formula & space group & method & repulsion U in the frontier d bands by constrained RPA [eV] & ratio U/W of the frontier d bands by constrained RPA & ratio of the cost of moving an electron between two ions to its orbitals' spread by hopping \\
\hline
Sr$_2$Ag(PO$_4$)$_2$ & C2/m, No. 12 & constrained RPA (on PBEsol's bands without spin) & 2.9 & 3.67 & 3.14 \\
CuBrCl & Cm & constrained RPA (on PBEsol's bands without spin) & 2.1 & 2.16 & 2.21 \\